Calculated properties

GGA-PBEsol run on Pt2ZnGa2 (P-3m1) finished: density of states within about 0.4 eV of the Fermi level = 0.301 states/eV per atom, shear modulus (Hill average) = 49.23 GPa, Young's modulus (Hill average) = 133.7 GPa, elastic constant C11 = 215.2 GPa, elastic constant C12 = 117.0 GPa, elastic constant C13 = 123.5 GPa
PET-MAD-S 1.6 (machine-learned potential) run on Zr8Pd5Pt3Sn2Ge2Si4 (No. 8) finished: formation energy = -0.91 eV per atom
HSE06 hybrid DFT run on rubidium manganese selenide (RbMnSe2) (No. 119), (100) surface plane, film thickness 3.9 Å finished: work function = 4.78 eV
r2SCAN+rVV10 run on VMnRuZn (F-43m) (remark: doubtful) finished: formation energy = -0.24 eV per atom
DFT-LDA run on Ca2Pd2Bi, (100) film, about 8 Å thick (on the ordered crystal's own axes) (remark: doubtful) finished: density of states within about 0.2 eV of the Fermi level = 0.389 states/eV per atom
HSE06 hybrid DFT run on beryllium silver tin sulfide (BeAg2SnS4) (No. 121), Ga incorporated on the Sn sublattice (Ga_Sn), site fraction 1/4 finished: calculated widest gap near the Fermi level = 1.450 eV, calculated gap between filled and empty levels = 0.000 eV
HSE03+SOC run on Zn3S2Te (P63mc) finished: electron effective mass = 0.17 electron masses
r2SCAN+D3(BJ)-ATM run on mercury niobium fluoride (Hg2NbF6) (No. 162) finished: density of states within about 0.2 eV of the Fermi level = 0.065 states/eV per atom
SevenNet-l3i5 (machine-learned potential) run on LiAgSb2O4 (Pm) (remark: doubtful: it relaxed to a cell whose proportions differ from the given one's by over 8%) finished: transverse speed of sound in a polycrystal = 1.340 km/s, elastic Debye temperature = 171.8 K
GGA-PBEsol run on PuNi2Si2 (I4/mmm), Zr substituting for Pu, 1 in 8 finished: density of states within about 0.4 eV of the Fermi level = 1.568 states/eV per atom, spin polarisation near the Fermi level = 6.51 %, net spin moment of the cell = 5.8 μB, largest spin moment on one atom = 4.681 μB
PET-OMAD-S (machine-learned potential) run on zirconium tantalum tin selenide (ZrTaSn2Se8) (No. 10), neutral Zr interstitial (Zr_i), 36-atom supercell, referenced to the pure elements (remark: doubtful: it includes the strain energy of another functional's geometry) finished: formation energy = -2.94 eV
BEEF-vdW run on AuAg4Sn intermetallic (No. 38), (110) surface plane, film thickness 7.7 Å (remark: doubtful: the cells may differ in a second way, such as a distortion that only some of them made, so their differences needn't come from the stated change) finished: work function = 4.67 eV